Compound  Symmetry  Case  experiment  Method  Remark  Result
hcp Ru  P63/mmc  -0.75% uniaxial strain along [11-20]  -  DFT (LDA)  -  electronic density of states near the Fermi level (within about 0.2 eV) 0.769 states/eV per atom; average band velocity magnitude at EF 6.789 10⁵ m/s; E_strain 1.598 meV/atom; uniaxial tensile stress (negative in compression) -4.409 GPa
CaCuBi  P4/nmm  -  -  DFT (LDA)  -  electronic density of states near the Fermi level (within about 0.2 eV) 0.145 states/eV per atom
Hg₄Zn₃Se₂Te₅  R3m  -  -  Stillinger-Weber (force field)  -  bulk modulus 49 GPa
ZrSnSe₂S₂  P-4  under biaxial strain of +1.6% in the (110) plane  -  DFT-PBEsol  -  atomic volume 29.5 Å³ per atom
MgCu₂TiSe₄  I-4  -  -  DFT-PBEsol  doubtful  me* 1.17 m_e
Y5ScFe2O2  Amm2  on the lattice of Y5ScGa2O2  -  DFT-PBEsol  doubtful  magnetic moment per atom 0.04 μB per atom
LiZnIn  C2/m  -  -  DFT-PBEsol  -  average Li-site bond length (16 nearest neighbors) 3.225 Å
YSH  P-6m2  -  -  DFT-PBEsol  -  ρ 4.636 g/cm3; mean nearest-neighbor separation 2.365 Å; cell length a 3.702 Å; unit cell dimension c 3.680 Å; average Y-site bond length (3 nearest neighbors) 2.138 Å
Zr₆O₃N  R-3  -  -  DFT-PBEsol  -  heat of formation -2.10 eV per atom
ordered BeSn₀.₅Ge₀.₅P₀.₅As₁.₅  P1  P = 1.5 GPa  -  PET-OMAD-S (machine-learned potential)  -  atomic volume 19.7 Å³ per atom
BaZnBi2  I4/mmm  -  -  DFT (LDA)  doubtful: it includes the strain energy of another functional's geometry  heat of formation -0.49 eV per atom
FeCo₃Ni₄  Immm  -  -  DFT-PBEsol  -  heat of formation -0.01 eV per atom
NbSn₂S₃Te₂Se  Cm  -  -  vdW-DF-cx  -  electronic density of states near the Fermi level (within about 0.2 eV) 0.357 states/eV per atom
FeCo₅Al₄  P4/mmm  P = 5 GPa  -  PBEsol+SOC  -  magnetic moment per atom 0.50 μB per atom
anatase-type zirconium(IV) oxide  -  -  -  DFT (LDA)  doubtful: it includes the strain energy of another functional's geometry  energy relative to the P3121 phase -422.3 meV/atom
MgHgGe2P4  I-4  -1.2% uniaxial strain along [001]  -  DFT-HSE06  -  strong-absorption onset (α = 10 μm⁻¹) 2.687 eV; reflectivity R(λ = 589 nm) 31.33 %; refractive index n (λ = 589 nm) 3.538; 589 nm extinction coefficient 0.120; refractive index n (λ = 193 nm) 2.027; 193 nm extinction coefficient 2.531
Ni4Cu3  I4/mmm  +0.75% biaxial strain in the (001) plane  -  DFT-r2SCAN  -  cell length a 2.501 Å; unit cell dimension c 24.49 Å; ρ 9.226 g/cm3; mean nearest-neighbor separation 2.455 Å; shortest bond length from Cu to its first coordination sphere 2.501 Å; largest Cu–ligand distance in the first coordination shell 2.532 Å
Co4Ni3Pd  P2/m  -  -  DFT-PBEsol  -  average Pd-site bond length (12 nearest neighbors) 2.529 Å
Pb2Te2Se  Cmcm  -  -  DFT-r2SCAN  doubtful: it relaxed to a cell whose proportions differ from the given one's by over 8%  electronic density of states near the Fermi level (within about 0.2 eV) 0.584 states/eV per atom
Pb₃O₄ (trilead tetraoxide)  P4₂/mbc  -  band gap 2.1 eV (diffuse reflectance spectroscopy)  GW (G0W0@r2SCAN)  -  calculated band-gap energy 2.23 eV
Mo₃Cu  Pm-3n  -  -  DFT-PBEsol  -  electronic density of states near the Fermi level (within about 0.2 eV) 0.816 states/eV per atom
ordered MgS₀.₂₅Se₀.₅Te₀.₂₅  Fmm2  -  -  evGW@r2SCAN  -  calculated band-gap energy 4.29 eV
tetragonal tungstia  P4/ncc  uniaxially strained by +1.2% along [100]  unstrained WO3 (P21/c): smallest direct gap 3.5 eV (direct optical gap, photoelectrochemical)  B3LYP  -  calculated minimum vertical band gap 2.078 eV
Al₂Ti₂O₇  C2/c  P = 12 GPa  -  TM  -  calculated band-gap energy 2.96 eV
Sn₅HgSe₆  C2/m  -  -  MACE-MPA-0 (machine-learned potential)  without LO-TO splitting  maximum zone-center phonon frequency (no LO-TO splitting) 133 1/cm
Rb2TeO2F4  I4/m  -  -  DFT-PBEsol  -  shear modulus (VRH average) 6.13 GPa; aggregate Young's modulus Y (VRH) 16.28 GPa; elastic tensor component C44 5.74 GPa; polycrystalline transverse sound velocity 1.224 km/s; Debye temperature derived from elastic moduli 154.9 K
PbHgS2  P4/mmm  -  -  r2SCAN+SOC  -  atomic volume 23.6 Å³ per atom
Ag₂CoGeSe₄  Pmn2₁  parallel spins  -  DFT-r2SCAN  -  maximum local spin moment 2.341 Bohr magnetons
C₄H₁₀F₄GeS₂  P2₁/c  P = 4.5 GPa  -  r2SCAN+D3(BJ)  -  wavenumber of the lowest-lying optical phonon at the Brillouin zone centre (negative if imaginary) 25.11 1/cm
Co2NiGa  P4/mmm  spins parallel  -  DFT-r2SCAN  -  electronic density of states near the Fermi level (within about 0.4 eV) 0.759 states/eV per atom; spin polarisation of the electronic states near the Fermi level -56.75 %; maximum local spin moment 1.721 Bohr magnetons
ZrS₃ (zirconium trisulphide)  Cmcm  +1.5% uniaxial deformation along [001], cell otherwise fixed  unstrained ZrS3 (monoclinic, P21/m): optical gap 2.17 eV (single crystal, optical transmission)  MN12-SX  -  calculated band-gap energy 2.11 eV
C₆H₂Ga₂Cl₂O₄  P-1  -  -  r2SCAN+D3(BJ)  -  heat of formation -0.73 eV per atom